Computed values

* c-silicon, Tc substitutional (Tc_Si), charge +1, spin 1, about Td symmetry, nucleus: Si with 4 Si at 2.35 to 2.37 Å, 3.89 Å from the atom with the most spin, mean of 12 alike: PBEsol on HSE06 geometries (remark: not fully relaxed; another electronic state than HSE06's; not a gapped ground state in this method; the isotropic part lacks core polarization) Si-29 contact hyperfine constant -2.61 MHz, ²⁹Si anisotropic HFCC A_aniso (A∥ = A_iso + 2A_aniso) -0.34 MHz